HfTiAsP (space group P-6m2), Na replacing Hf (Na_Hf), 1 in 8 by r²SCAN -> unit-cell parameter a 3.650 Å, c 12.24 Å, mean distance between the dopant and its 6 nearest neighbours 2.693 Å, volume change per atom 1.109 %
Ir3Co (space group I4/mmm) by HSE -> density of states N(E) averaged over approximately EF ± 0.2 eV 0.545 states/eV per atom, spin polarisation near the Fermi level -21.44 %, maximum spin magnetic moment on a single atom 2.332 μB
Cs4TeHI (space group I4mm), neutral missing Cs atom (v_Cs) (next to 2 H), 35-atom cell by DD-RSH-CAM -> net spin magnetic moment per cell 1 μB, maximum spin magnetic moment on a single atom 0.260 μB
kesterite Cu2ZnSnSe4 (space group I-4), Ir substituting for Sn, 20% Ir by GGA-PBEsol -> calculated electronic gap between occupied and empty levels 0.000 eV
InGa2AlP4 (space group I-4), Cd replacing Al (Cd_Al), 1 in 4 by r2SCAN+D4 -> calculated largest gap near EF 1.765 eV, calculated electronic gap between occupied and empty levels 0.000 eV
YInSe3 (space group P3m1), Te replacing Se (Te_Se) (next to 1 In), 1 in 27 by DFT-LDA (remark: doubtful: it includes the strain energy of another functional's geometry) -> substitution energy E_sub 0.8 eV
Y2VO5 (space group C2/c) by HSE -> unit-cell parameter a 15.04 Å, unit-cell parameter b 6.851 Å, c 10.30 Å, angle β between the conventional lattice vectors a and c 121.8 °
Rh2Pt (space group I4/mmm), (001) slab, 11.5 Å film by GGA-PBEsol -> surface energy 3.0 J/m²
AuAg4Ga (space group Amm2), Sn replacing Ga (Sn_Ga), 1 in 6 by r²SCAN -> substitution energy E_sub 0.3 eV
Sc4Zr5 (space group I4/mmm), (110) slab, 6.7 Å film by DFT-LDA (remark: doubtful: it includes the strain energy of another functional's geometry) -> surface energy 1.4 J/m²
KTlCl4 (space group I41/a), (001) slab, 11.3 Å film by GGA-PBEsol -> ionization energy 7.7 eV
Nb2RuTe4 (space group C2/m), (110) surface, 7.1 Å film by GGA-PBEsol -> surface energy 0.8 J/m²
MgCd2Se3 (space group P-3m1), (10-10) surface, 3.4 Å film by DFT-LDA -> ionization energy 5.5 eV
TeSeO4 (space group C2221) by DFT-LDA (remark: doubtful: it includes the strain energy of another functional's geometry) -> mixing enthalpy with respect to P41212 TeO2 and P41212 SeO2 7.181 meV atom⁻¹
V3MnGa2C2 (space group P3m1) by GGA-PBEsol -> density of states N(E) averaged over approximately EF ± 0.4 eV 0.651 states/eV per atom, spin polarisation near the Fermi level 8.41 %, maximum spin magnetic moment on a single atom 1.492 μB
MgCu4P2 (space group P42/mnm), (001) slab, 5.6 Å film by HSEsol (remark: doubtful: it includes the strain energy of another functional's geometry) -> surface energy 1.1 J/m²
ZnInGeAs3 (space group Cm), (010) slab, 4.1 Å film by r2SCAN+D3(BJ)-ATM -> calculated band gap Eg 1.4 eV
MgCd3SSe3 (space group Cm) by SOGGA11-X -> calculated largest gap near EF 3.776 eV, calculated electronic gap between occupied and empty levels 3.776 eV
TaSn (space group P213), (001) slab, 5.4 Å film by r²SCAN -> surface energy 1.3 J/m²
ScFeGe (space group I4/mmm), (100) slab, 7.8 Å film by GGA-PBEsol -> average nearest-neighbour interatomic distance 2.454 Å, vertical distance between the film's topmost and bottommost nuclei 5.857 Å, separation of the closest pair of atoms 2.365 Å
aluminum diboride (space group P6/mmm), Sn replacing Al (Sn_Al), 1 in 8 by HSEsol -> density of states N(E) averaged over approximately EF ± 0.4 eV 0.123 states/eV per atom
Ti6Al2O, thin film exposing the (0001) face, about 9 Å thick (on the ordered crystal's own axes), with Zr for the outermost Ti by r²SCAN -> magnetization M 0.3 μB per atom
HfZrAg (space group P4/nmm), neutral Zr vacancy, 24-atom cell by GGA-PBEsol -> density of states N(E) averaged over approximately EF ± 0.4 eV 0.957 states/eV per atom
Pt6Ni5Zn (space group Immm) by GGA-PBEsol -> bulk modulus B 241 GPa